Computed values

We ran PBE0-D3(BJ)//ωB97X-D3(BJ) on the gas-phase protolysis Pt(CH3)2CpCl + HCl → Pt(CH3)CpCl2 + CH4 (remark: the same calculation in ωB97M-V missed its lab check on activation energies) and found that its singlet TS enthalpy at 298 K with respect to the isolated reactants (step 1 of 2) is 119.6 kJ/mol.
We ran r2SCAN with a full core hole on an O atom (of a hydroxyl; neighbours Ga at 1.82 Å (which has 4 O), Ga at 1.97 Å (6 O); H at 0.979 Å; 0.98 Å from the defect) at interstitial H (charge +1; as a hydroxyl; nearest metals Ga at 2.3 Å, Ga at 2.4 Å, Ga at 2.5 Å, Ga at 2.5 Å and Ga at 3.1 Å) in amorphous Ga-Zn oxide (Ga:Zn = 5:1) (1 eV broadening, energy scale calibrated to ZnO's measured peak) (remark: not checked against measurements; a learned potential made the glass) and found that its oxygen K-edge photoabsorption cross section at peak 1 of 3 is 1.43 Mb, its X-ray absorption cross-section σ at the 2nd of 3 O K-edge peaks is 0.68 Mb and its O K-edge XANES peak cross-section (peak 3 of 3) is 0.51 Mb.
We ran RPBE on rescaled r2SCAN geometries on a freestanding 1.09-nm-thick (111)-oriented thin film of Al₂Sc (Fd-3m, no. 227) (slab of 9 atomic planes cleaved to leave Al 1.64 Å above the underlying Sc plane on each face, conduction along [1-21] at 300 K) (remark: not checked against measurements) and found that its ballistic conductance per unit width is 7.39 G₀/nm, its area-normalized ballistic conductance is 0.519 ×10¹⁵ S/m², its (G_bal/A)/(G_bal/A)_bulk is 0.968 and its σ/σ_bulk (same constant τ) is 0.953.
When the dissociation of adsorbed Ir(acac) into Ir* and acac* on Ir(100) (acac: acetylacetonate) is calculated with optB88-vdW//rev-vdW-DF2 (remark: the same calculation in rev-vdW-DF2 missed its lab check; no saddle was found on the path), the E_max(proposed path) − E(adsorbed reactant) is 0.72 eV.
When the band of the bend of CH bonded to two C and Ru (mixed with the C-C stretch of CH bonded to two C and Ru; the 3rd highest in wavenumber of 4 such; 3 modes per cell) at the reacting site after the step N-H* + Ru(EtCp)(dmpd) → N-Ru(EtCp)* + Hdmpd (dmpd = 2,4-dimethylpentadienyl) on (0001) surface of β-Si₃N₄ bearing 6.0 NH₂ and 6.0 NH per square nanometer (1.5 nm² per periodic cell) is calculated with r2SCAN+rVV10 (remark: such values missed their lab check in r2SCAN+rVV10; the product may have lower forms), the intensity-weighted mean harmonic frequency is 1024 1/cm.
We ran r2SCAN with half a core hole on an O atom (neighbours Ga at 1.90 Å (which has 4 O), In at 2.12 Å (6 O), In at 2.17 Å (6 O), In at 2.26 Å (6 O)) in In-Ga-O in the amorphous phase (In:Ga at. ratio 2:1) (defect-free, melt-quenched sample 6, broadened by 1 eV, energy scale aligned to the experimental peak of ZnO) (remark: such values missed their lab check; a learned potential made the glass) and found that its O K-edge absorption onset at a cross section of 0.25 Mb is 532.76 eV, its O K-edge absorption centroid position in the 528–548 eV window is 538.95 eV, its energy of the 1st of 3 peaks in the oxygen K-edge X-ray absorption spectrum is 534.5 eV, its position of the 2nd of 3 oxygen K-edge absorption peaks is 538.6 eV and its O K-edge photoabsorption peak location (no. 3 of 3) is 543.6 eV.
We ran r2SCAN with half a core hole on an O atom (of a hydroxyl; neighbours Zn at 1.94 Å (which has 4 O), Zn at 2.14 Å (5 O), Zn at 2.16 Å (4 O); H at 0.967 Å; 0.97 Å from the defect) at interstitial H (charge +1; as a hydroxyl; nearest metals Zn at 2.5 Å, Zn at 2.6 Å, Zn at 2.6 Å, Zn at 2.9 Å and Zn at 3.0 Å) in amorphous oxide with a metal composition of In:Ga:Zn = 1:1:2 (broadened by 1 eV, energy scale aligned to the experimental peak of ZnO) (remark: such values missed their lab check; a learned potential made the glass; includes a lasting rearrangement of the glass) and found that its O K-edge absorption onset at a cross section of 0.25 Mb is 533.87 eV, its O K-edge absorption centroid position in the 528–548 eV window is 540.13 eV, its energy of the 1st of 3 peaks in the oxygen K-edge X-ray absorption spectrum is 537.3 eV, its position of the 2nd of 3 oxygen K-edge absorption peaks is 543.4 eV and its O K-edge photoabsorption peak location (no. 3 of 3) is 545.7 eV.
We ran HSE06 hybrid DFT on the Sr_Hf–Ta_Hf complex in monoclinic hafnium oxide (P2₁/c, no. 14) (charge 0, spin 1/2, about C1 symmetry, nucleus: Hf with 7 O at 2.03 to 2.27 Å, 3.89 Å from the atom with the most spin) (remark: the isotropic part lacks core polarization) and found that its ¹⁷⁷Hf principal hyperfine coupling constant (smallest in magnitude) is 3.31 MHz, its principal component of A(¹⁷⁷Hf) with the second-largest magnitude is 3.40 MHz and its ¹⁷⁷Hf principal hyperfine coupling constant (largest in magnitude) is 12.5 MHz.